Computed values

Task: estimate the LAK result for neutral antisite silicon on the germanium sublattice (Si$_{Ge}$) (site 2 of 3) in orthorhombic ordered Sn$_{0.375}$Si$_{0.125}$Ge$_{0.5}$ (Amm2) (calculated in a cell of 32 atoms).
Answer: density of states within about 0.4 eV of the Fermi level 0.048 states/eV per atom

Q: What does DFT (r2SCAN) give for S substituting for As in In4AsSb3 (P-1) (1 in 4)?
A: The density of states within about 0.4 eV of the Fermi level is 0.490 states/eV per atom.